Calculated properties

Q: What does r2SCAN give for the Sr8MnGe(10-14) surface (R3m)?
A: The surface energy γ is 0.49 J/m^2.